First-principles data

At the transition-state theory on r2SCAN+rVV10 level, the reaction Si-O + NH3 → Si-NH2 + H-O of one molecule with one Si-O bond in densified glassy SiO2 (at one 1.63 Å bond picked for a low product, with the attacked Si bonded to 4 O, and the leaving O to 2 Si at an angle of 138° to the bond) (remark: not checked against measurements; the glass is a bond-switching model; other bonds change too; may be several orders of magnitude too high; no tunnelling or back reaction) shows a decadic logarithm of the rate in s⁻¹, normalised per bond, with the dissolved molecules in equilibrium with 1 bar of gas at 25 °C of -16.0. According to ωB97M-V/SMD//B3LYP-D4 with no outer waters, the aqueous conversion of [Fe(C6H5O2)(H2O)4]⁺ (octahedral, quintet, ligand bound by 1 phenolic O and 1 phenolic OH, protonated at coordinated phenolic O) to [Fe(C6H5O2)(H2O)5]⁺ (octahedral, quintet, ligand bound by 1 phenolic O, protonated at phenolic O) (balanced by liquid water; ligand, in any protonation state: catecholate) (remark: not checked against measurements) has a standard Gibbs energy change (ΔG°, 25 °C) of 7.6 kJ mol⁻¹. At the PBEsol on HSE06 geometries level, a N-on-O substitution paired with the Y vacancy in cubic yttria (charge +1, spin 1/2, on the Y site with 6 O at a mean 2.28 Å, about C1 symmetry, nucleus: Y with 6 O at 2.22 to 2.44 Å and 1 N at 2.94 Å, 2.94 Å from the atom with the most spin) shows a net spin within the atom's Voronoi cell of 0.012 electrons. At the RPBE on r2SCAN+rVV10 geometries level, a polar Pca2_1 Hf0.5Zr0.5O2(001) slab between the (110) faces of two tungsten electrodes shorted together (8 cation planes thick, ordered alloy, bcc W strained to fit the film, abrupt single-domain model, polarization counted from cubic fluorite, polarized from bottom to top, with one added H atom between cation planes 2 and 3 from the bottom, one per 79 Å², neutral cell) (remark: not checked against measurements) shows a raw formation energy of an added H atom with respect to H2 at 0 K of 1.38 eV. According to optB88-vdW on rev-vdW-DF2 geometries, an ordered monolayer of the phosphonic acid C12H27O3P (R-PO(OH)2 → RPO3H* + H*, R = dodecyl, H* on a surface anion) on clean rutile SnO2 (110) surface (3.11 molecules per nm², 2 per cell) (remark: not checked against measurements; sensitive to the slab's thickness; a proton has passed between the heads, so the equation gives their average form) has a monolayer formation energy per molecule from the uncoated substrate and the vapor (negative values favorable) of -4.70 eV. At the harmonic transition-state theory on RPBE//rev-vdW-DF2 level, the dissociation step *CNH → *NH + *C on the (0001) facet of Ti5Si3 terminated by both Si and Ti (remark: the program warned about an electronic state; an adsorbed atom has sunk below the surface; no saddle was found on the path) shows a log10 kb (s⁻¹ per site, unit coverages) at 300 °C of -16.8. According to r2SCAN+rVV10, a bilayer of WSiGeN4 (N-Si-N-W-N-Ge-N from the bottom) in AbBcBbA AbBcBbA stacking (sites lettered from the bottom, anions in capitals) (remark: not checked against measurements) has an energy difference from the AbBcBbA BcCaCcB stacking of 70.10 meV per unit cell, a d_int (distance between the layers' facing atomic planes) of 3.461 Å and an out-of-plane potential difference (top minus bottom, in vacuum) of -996.2 mV. At the r2SCAN ΔSCF on r2SCAN+rVV10 geometries level, a C atom (in C4F5; bonded to C and F, and to O of the surface) of reacted hexafluorobutadiene (split into C4F5 (on Mg and O) and F (on Mg)) on bare, unpassivated (100) MgO (coverage 0.71 per nm²) (remark: not checked against measurements; other products may be lower) shows a ΔBE(C 1s) vs. C bonded to 2 F and C in C4F6(g) of -2.95 eV, an initial-state C 1s binding energy shift with respect to C bound to 2 F and another C in gaseous C4F6 of -2.19 eV and a core-hole screening contribution to the C 1s binding energy shift with respect to C bound to 2 F and another C in gaseous C4F6 of -0.76 eV.